Computed values

Crystal; Case; Method; Remark; Result
complex formation equilibrium C3H4N2 + [Fe(C3H4N2)(H2O)5]²⁺ ⇌ [Fe(C3H4N2)2(H2O)4]²⁺ + H2O in aqueous medium; ligand, in any protonation state: imidazole; PBE0-D3(BJ)/SMD//B3LYP-D4 with no outer waters; "the same calculation in ωB97M-V/SMD missed its lab check; the method's mean absolute error on like measurements is 10.0 log units"; log10 of the binding constant at 25 °C 2.8
aqueous-phase reaction of [Hg(NO3)(H2O)5]⁺ with NO3⁻ giving [Hg(NO3)2(H2O)4] + H2O; ligand, in any protonation state: nitrate; ωB97M-V/C-PCM//B3LYP-D4 with no outer waters; the same calculation in ωB97M-V/SMD missed its lab check; log10 of the binding constant at 25 °C 3.0
the aqueous equilibrium [Ag(C2H8N2)(H2O)2]⁺ + C2H8N2 ⇌ [Ag(C2H8N2)2]⁺ + 2 H2O; ligand, in any protonation state: ethylenediamine; r2SCAN-D4/SMD//B3LYP-D4 with 12 explicit outer waters; "the same calculation in ωB97M-V/SMD missed its lab check; the method's mean absolute error on like measurements is 2.9 log units; a structure keeps a stray imaginary mode"; log10 of the binding constant at 25 °C 5.8
formation of [Co(C2O4)2(H2O)2]⁻ from [Co(C2O4)(H2O)4]⁺ and C2O4²⁻ in aqueous solution with release of 2 H2O; ligand, in any protonation state: oxalate; ωB97M-V/SMD//B3LYP-D4 with no outer waters; "this method missed its lab check; the method's mean absolute error on like measurements is 9.3 log units"; "log10 of the binding constant at 25 °C 23.1; standard Gibbs energy of reaction at 25 °C -131.6 kJ/mol"
displacement of 2 H2O from aqueous [Rh(H2O)6]³⁺ by one C2H4NO2⁻ anion to form [Rh(C2H4NO2)(H2O)4]²⁺; ligand, in any protonation state: glycinate; PBE0-D3(BJ)/SMD//B3LYP-D4 with no outer waters; "the same calculation in ωB97M-V/SMD missed its lab check; the method's mean absolute error on like measurements is 10.0 log units"; log10 of the binding constant at 25 °C 33.0
[Y(H2O)8]³⁺(aq) + C10H12N2O8⁴⁻(aq) ⇌ [Y(C10H12N2O8)(H2O)2]⁻(aq) + 6 H2O; ligand, in any protonation state: ethylenediaminetetraacetate; ωB97M-V/SMD//B3LYP-D4 with 12 explicit outer waters; "this method missed its lab check; the method's mean absolute error on like measurements is 2.5 log units"; "log10 of the binding constant at 25 °C 35.0; standard Gibbs energy of reaction at 25 °C -199.9 kJ/mol"
the aqueous equilibrium [Ge(H2O)4]²⁺ + C2H4NO2⁻ ⇌ [Ge(C2H5NO2)(OH)(H2O)]⁺ + 2 H2O; ligand, in any protonation state: glycinate; ωB97M-V/SMD//B3LYP-D4 with no outer waters; "this method missed its lab check; the method's mean absolute error on like measurements is 9.3 log units"; "log10 of the binding constant at 25 °C 25.7; standard Gibbs energy of reaction at 25 °C -146.7 kJ/mol"
aqueous-phase reaction of [Mn(C2H3O2)(H2O)4]⁺ with C2H3O2⁻ giving [Mn(C2H3O2)2(H2O)3] + H2O; ligand, in any protonation state: acetate; ωB97M-V/SMD//B3LYP-D4 with no outer waters; "this method missed its lab check; the method's mean absolute error on like measurements is 9.3 log units"; "log10 of the binding constant at 25 °C 5.7; standard Gibbs energy of reaction at 25 °C -32.6 kJ/mol"
[Y(H2PO4)(H2O)7]²⁺ + H2PO4⁻ = [Y(H2PO4)2(H2O)6]⁺ + H2O (aqueous); ligand, in any protonation state: phosphate; LC-ωPBE-D3(BJ)/SMD//B3LYP-D4 with no outer waters; "the same calculation in ωB97M-V/SMD missed its lab check; the method's mean absolute error on like measurements is 10.4 log units"; log10 of the binding constant at 25 °C 9.3
the aqueous equilibrium [Rh(H2O)6]³⁺ + C3H3N2⁻ ⇌ [Rh(C3H4N2)(OH)(H2O)4]²⁺ + H2O; ligand, in any protonation state: imidazole; ωB97M-V/C-PCM//B3LYP-D4 with no outer waters; the same calculation in ωB97M-V/SMD missed its lab check; log10 of the binding constant at 25 °C 45.6
the aqueous equilibrium [Ag(H2O)5]⁺ + Br⁻ ⇌ [AgBr(H2O)2] + 3 H2O; -; ωB97M-V/SMD//B3LYP-D4 with no outer waters; "this method missed its lab check; the method's mean absolute error on like measurements is 9.3 log units; a structure keeps a stray imaginary mode"; "log10 of the binding constant at 25 °C 12.9; standard Gibbs energy of reaction at 25 °C -73.7 kJ/mol"
the aqueous equilibrium [Pd(C2H3N3)(H2O)3]²⁺ + C2H3N3 ⇌ [Pd(C2H3N3)2(H2O)2]²⁺ + H2O; ligand, in any protonation state: 1,2,4-triazole; LC-ωPBE-D3(BJ)/SMD//B3LYP-D4 with no outer waters; "the same calculation in ωB97M-V/SMD missed its lab check; the method's mean absolute error on like measurements is 10.4 log units"; log10 of the binding constant at 25 °C 9.9
aqueous reaction [Fe(H2O)6]3+ + C6H6NO63- ⇄ [Fe(C6H6NO6)(H2O)2] + 4 H2O; ligand, in any protonation state: nitrilotriacetate; LC-ωPBE-D3(BJ)/SMD//B3LYP-D4 with no outer waters; "the same calculation in ωB97M-V/SMD missed its lab check; the method's mean absolute error on like measurements is 10.4 log units"; log10 of the binding constant at 25 °C 53.7
[Rh(NH3)5(H2O)]³⁺ + NH3 ⇌ [Rh(NH3)6]³⁺ + H2O in water; -; PBE0-D3(BJ)/SMD//B3LYP-D4 with no outer waters; "the same calculation in ωB97M-V/SMD missed its lab check; the method's mean absolute error on like measurements is 10.0 log units"; log10 of the binding constant at 25 °C 10.5
solution equilibrium [Ca(H2O)8]^2+ + C10H12N2O8^4- <=> [Ca(C10H12N2O8)(H2O)2]^2- + 6 H2O (water as solvent); ligand, in any protonation state: ethylenediaminetetraacetate; ωB97M-V/SMD//B3LYP-D4 with 12 explicit outer waters; "this method missed its lab check; the method's mean absolute error on like measurements is 2.5 log units"; "log10 of the binding constant at 25 °C 25.4; standard Gibbs energy of reaction at 25 °C -144.9 kJ/mol"
the aqueous equilibrium [In(H2O)6]³⁺ + CN⁻ ⇌ [In(CN)(H2O)5]²⁺ + H2O; ligand, in any protonation state: cyanide; ωB97M-V/SMD//B3LYP-D4 with 12 explicit outer waters plus a DLPNO-CCSD(T) correction found without them; "the same calculation in ωB97M-V/SMD missed its lab check; the method's mean absolute error on like measurements is 2.3 log units"; log10 of the binding constant at 25 °C 10.4